Simulation summary

* hydrolytic scission of the Si–N linkage of Si(NH2)3-NHSiH3, a molecular model of silicon nitride, facilitated by 1,2-diaminoethane in aqueous medium, 3 added explicit waters, c(etchant) = 1 mol/L, along the associative path: ωB97M-V/SMD//B3LYP-D4 (remark: this method missed its lab check) ΔG(separated reactants → reactant complex) at 25 °C 17.4 kJ/mol, ΔG‡(TS1) vs. separated reactants (Si–O formation, 25 °C) 65.7 kJ/mol, relative free energy ΔG of the adduct IM1 at 25 °C (separated reactants taken as zero) 62.6 kJ/mol, Gibbs free energy of the second transition state (H transfer) relative to the separated reactants at 25 °C 65.0 kJ/mol, Gibbs free energy of the second intermediate (adduct) relative to the separated reactants at 25 °C 59.3 kJ/mol, ΔG(separated reactants → H-transfer TS3) at 25 °C 59.8 kJ/mol
* the aqueous oxidation of the Ge-Ge bond of GeH2(GeH3)-GeH3 (a cluster model of germanium) by HO2⁻, 3 further explicit waters, etchant at 1 mol/L, one-step oxidation: ωB97M-V/SMD//B3LYP-D4 (remark: this method missed its lab check) ΔG(separated reactants → reactant complex) at 25 °C 17.2 kJ/mol, product-complex free energy at 25 °C, referenced to the free reactants -317.8 kJ/mol
* the aqueous cleavage of the Ge-O bond of Ge(OH)3-OGe(OH)3 (a cluster model of GeO2) by HBr, 3 further explicit waters, etchant at 1 mol/L, its parts already together, associative path: PBE0-D3(BJ)/SMD//B3LYP-D4 (remark: this method missed its lab check) ΔG(separated reactants → reactant complex) at 25 °C -6.1 kJ/mol, ΔG‡(TS1) vs. separated reactants (Ge–Br formation, 25 °C) 32.4 kJ/mol, relative free energy ΔG of the adduct IM1 at 25 °C (separated reactants taken as zero) 20.9 kJ/mol, Gibbs free energy of the second intermediate (adduct) relative to the separated reactants at 25 °C 23.6 kJ/mol, Gibbs free energy of TS3 (Ge-O bond cleavage) relative to the separated reactants at 25 °C 38.9 kJ/mol, product-complex free energy at 25 °C, referenced to the free reactants 16.3 kJ/mol
* the aqueous cleavage of the Si-Si bond of Si(SiH3)(OH)2-SiH3 (a cluster model of silicon) by HF with acetic acid, 3 further explicit waters, etchant at 1 mol/L, its parts already together, associative path: PBE0-D3(BJ)/SMD//B3LYP-D4 (remark: this method missed its lab check) ΔG(separated reactants → reactant complex) at 25 °C 11.2 kJ/mol, ΔG‡(TS1) vs. separated reactants (Si–F formation, 25 °C) 45.2 kJ/mol, ΔG of the adduct intermediate with respect to the separate reactants at 25 °C 37.0 kJ/mol, second transition-state free energy at 25 °C for silicon–silicon bond cleavage with 2 hydrogen transfers, referenced to infinitely separated reactants 68.0 kJ/mol, product-complex free energy at 25 °C, referenced to the free reactants -100.3 kJ/mol
* oxidative attack by aqueous peroxyacetic acid on the Ge–H bond of the Ge model cluster Ge(GeH3)3-H, single-step oxidation in 1 M etchant, 3 extra water molecules treated explicitly: PBE0-D3(BJ)/SMD//B3LYP-D4 (remark: this method missed its lab check) ΔG(separated reactants → reactant complex) at 25 °C 18.5 kJ/mol, relative free energy of the TS (Ge-H and O-O cleavage with Ge-O and H-O formation, separated reactants = 0, 25 °C) 89.2 kJ/mol, product-complex free energy at 25 °C, referenced to the free reactants -340.1 kJ/mol
* aqueous oxidation of the Si-Si bond of SiH-Si across the dimer of a nine-atom cage cut from Si(100) and capped with H (a cluster model of silicon) by peracetic acid, single-step oxidation in 1 M etchant, 3 extra water molecules treated explicitly: r2SCAN-D4/SMD//B3LYP-D4 (remark: this method missed its lab check) ΔG(separated reactants → reactant complex) at 25 °C 26.4 kJ/mol, Gibbs energy of the transition state relative to the separated reactants (2 Si-O bonds form, Si-Si breaks, O-O breaks and 4 H transfers, 25 °C) 72.2 kJ/mol, product-complex free energy at 25 °C, referenced to the free reactants -439.3 kJ/mol
* Si–O bond scission in aqueous Si(OSiH3)(OH)2-OSiH3, a molecular model of SiO2, by H2O with the aid of HF, 3 added explicit waters, c(etchant) = 1 mol/L, along the associative path: ωB97M-V/C-PCM//B3LYP-D4 (remark: this method missed its lab check) ΔG(separated reactants → reactant complex) at 25 °C 22.4 kJ/mol, ΔG‡(TS1) vs. separated reactants (Si–O formation, 25 °C) 64.6 kJ/mol, relative free energy ΔG of the adduct IM1 at 25 °C (separated reactants taken as zero) 64.6 kJ/mol, ΔG‡ of TS2 (3 H transfers) measured from the separated reactants at 25 °C 98.1 kJ/mol, Gibbs free energy of the second intermediate (adduct) relative to the separated reactants at 25 °C 91.5 kJ/mol, ΔG(separated reactants → adduct IM3) at 25 °C 91.2 kJ/mol
* B–O scission by HF(aq) + H3O⁺(aq) in borosilicate glass modeled as the BF2–OSi(OH)3 cluster, extra explicit H2O: 3, etchant: 1 mol/L, preassociated, mechanism: associative: LC-ωPBE-D3(BJ)/SMD//B3LYP-D4 (remark: this method missed its lab check) ΔG(separated reactants → reactant complex) at 25 °C 23.2 kJ/mol, activation free energy ΔG‡ from the isolated reactants to TS1 at 25 °C (H transfer with formation of the B-F bond) 30.1 kJ/mol, relative free energy ΔG of the adduct IM1 at 25 °C (separated reactants taken as zero) -21.2 kJ/mol, Gibbs free energy of the second transition state (H transfer) relative to the separated reactants at 25 °C -18.3 kJ/mol, Gibbs free energy of the second intermediate (adduct) relative to the separated reactants at 25 °C -19.1 kJ/mol, product-complex free energy at 25 °C, referenced to the free reactants -22.2 kJ/mol
* acid attack by aqueous H3O⁺ on the silicon nitride model cluster SiH(OH)2-NHSiH3 with hydrolysis of its Si–N bond, 3 added explicit waters, c(etchant) = 1 mol/L, along the associative path: ωB97M-V/SMD//B3LYP-D4 (remark: this method missed its lab check) ΔG(separated reactants → reactant complex) at 25 °C 28.9 kJ/mol, ΔG of the adduct intermediate with respect to the separate reactants at 25 °C 18.8 kJ/mol, free energy of the second transition state (Si–N bond breaking and hydrogen transfer) with respect to the isolated reactants at 25 °C 28.5 kJ/mol, product-complex free energy at 25 °C, referenced to the free reactants -32.5 kJ/mol
* aqueous cleavage of the Ti-N bond of Ti(NH2)3-NHTi(NH2)3 (a cluster model of a nitrogen-rich nitride of Ti) by H3PO4, pathway with the entering group first bound to the metal, at 1 M etchant with 3 more explicit waters: ωB97M-V/C-PCM//B3LYP-D4 (remark: this method missed its lab check; includes the metal's uptake of water; the metal may hold too few waters; forms with a further bridge, which can be much lower, were left out) ΔG(separated reactants → reactant complex) at 25 °C -345.4 kJ/mol, free energy at 25 °C of the intermediate with the bond unbroken and a new non-aqua ligand on the metal centre, relative to the isolated reactants -427.9 kJ/mol, product-complex free energy at 25 °C, referenced to the free reactants -503.8 kJ/mol
* B-O bond-breaking reaction of water with the borosilicate glass model B(OH)2-OSi(OH)3 in aqueous solution (aided by NH3), 3 added explicit waters, c(etchant) = 1 mol/L, along the associative path: ωB97M-V/C-PCM//B3LYP-D4 (remark: this method missed its lab check) ΔG(separated reactants → reactant complex) at 25 °C 13.1 kJ/mol, activation free energy ΔG‡ from the isolated reactants to TS1 at 25 °C (H transfer with formation of the B-O bond) 39.3 kJ/mol, ΔG of the adduct intermediate with respect to the separate reactants at 25 °C 5.8 kJ/mol, Gibbs free energy change ΔG on going from the separated reactants to the second TS (B–O scission) at 25 °C 46.5 kJ/mol, product-complex free energy at 25 °C, referenced to the free reactants 21.3 kJ/mol
* reaction of HF with Ge(OGeH3)(OH)2–OGeH3 (model compound for GeO2) that cleaves the Ge–O linkage in aqueous solution, 3 added explicit waters, c(etchant) = 1 mol/L, along the associative path: r2SCAN-D4/SMD//B3LYP-D4 (remark: this method missed its lab check) ΔG(separated reactants → reactant complex) at 25 °C 5.6 kJ/mol, Gibbs free energy of the first transition state (Ge-F bond formation and 2 H transfers) relative to the separated reactants at 25 °C 31.9 kJ/mol, relative free energy ΔG of the adduct IM1 at 25 °C (separated reactants taken as zero) 5.4 kJ/mol, Gibbs free energy of the second transition state (H transfer) relative to the separated reactants at 25 °C 9.6 kJ/mol, Gibbs free energy of the second intermediate (adduct) relative to the separated reactants at 25 °C 2.8 kJ/mol, Gibbs free energy of TS3 (Ge-O bond cleavage) relative to the separated reactants at 25 °C 24.6 kJ/mol
* the aqueous cleavage of the Hf-O bond of Hf(OH)3-OHf(OH)3 (a cluster model of HfO2) by oxalic acid, 3 further explicit waters, etchant at 1 mol/L, a path on which the metal first binds the new group: ωB97M-V/C-PCM//B3LYP-D4 (remark: this method missed its lab check; includes the metal's uptake of water; the metal may hold too few waters; forms with a further bridge, which can be much lower, were left out) ΔG(separated reactants → reactant complex) at 25 °C -118.1 kJ/mol, ΔG‡(TS1) vs. separated reactants (Hf–O formation, 25 °C) -124.9 kJ/mol, G_rel of the 1st intermediate (intact bond, new metal-bound group other than H2O, T = 25 °C, referenced to separated reactants) -156.0 kJ/mol, ΔG_TS2 relative to the free reactants (Hf-O bond forming, T = 25 °C) -113.9 kJ/mol, second-intermediate free energy referenced to the free reactants (bond not yet broken, entering group other than water bonded to the metal, 25 °C) -177.5 kJ/mol, product-complex free energy at 25 °C, referenced to the free reactants -160.1 kJ/mol
* acid attack by aqueous H3O⁺ on the silicon nitride model cluster Si(NH2)F2-N(SiH3)2 with hydrolysis of its Si–N bond, 3 added explicit waters, c(etchant) = 1 mol/L, along the associative path: LC-ωPBE-D3(BJ)/SMD//B3LYP-D4 (remark: this method missed its lab check) ΔG(separated reactants → reactant complex) at 25 °C 27.9 kJ/mol, ΔG‡(TS1) vs. separated reactants (Si–O formation, 25 °C) 38.6 kJ/mol, relative free energy ΔG of the adduct IM1 at 25 °C (separated reactants taken as zero) -2.8 kJ/mol, Gibbs free energy of the second intermediate (adduct) relative to the separated reactants at 25 °C -1.4 kJ/mol, ΔG(separated reactants → H-transfer TS3) at 25 °C 11.8 kJ/mol, ΔG(separated reactants → adduct IM3) at 25 °C -9.2 kJ/mol
* Si–H bond cleavage in the silicon cluster model Si(SiH3)F2-H by OH⁻ in aqueous solution, 3 added explicit waters, c(etchant) = 1 mol/L, along the associative path: r2SCAN-D4/SMD//B3LYP-D4 (remark: this method missed its lab check) ΔG(separated reactants → reactant complex) at 25 °C 32.3 kJ/mol, ΔG of the adduct intermediate with respect to the separate reactants at 25 °C -53.0 kJ/mol, free energy of the second transition state (Si–H bond breaking with 3 hydrogen transfers) with respect to the isolated reactants at 25 °C -2.8 kJ/mol, product-complex free energy at 25 °C, referenced to the free reactants -144.7 kJ/mol
* Sc-O hydrolysis step in acidic wet etching of Sc2O3 (modeled by the ScF2(H2O)-OSc(OH)2(H2O) cluster) with aqueous H3O⁺, extra explicit H2O: 3, etchant: 1 mol/L, reaction type: hydrolysis: ωB97M-V/SMD//B3LYP-D4 (remark: this method missed its lab check; includes the metal's uptake of water; the metal may hold too few waters; forms with a further bridge, which can be much lower, were left out) ΔG(separated reactants → reactant complex) at 25 °C -110.7 kJ/mol, ΔG‡ (Sc–O cleavage, 25 °C, vs. separated reactants) -53.2 kJ/mol, product-complex free energy at 25 °C, referenced to the free reactants -98.8 kJ/mol